Simulation summary

Within HSE06, a (100)-oriented surface of Ge$_{3}$C in Imm2 (film 9.3 angstroms in thickness) (remark: doubtful: it includes the strain energy of another functional's geometry) is found to have a surface energy γ of -0.04 J/m².

MnNiV$_{2}$O$_{7}$ in C2 was studied in PBEsol (remark: not the ground state), where its volume equals 11.7 Å3/atom.

Zr$_{3}$S in I$\bar{4}$ was studied in r2SCAN, where its calculated bandgap energy equals 0.00 eV.

A neutral S vacancy in Al$_{2}$S$_{3}$ in R$\bar{3}$ (70-site supercell, μ_Al at the Al-rich limit) was studied in PBEsol, where its E$_{f}$ equals 2.04 eV.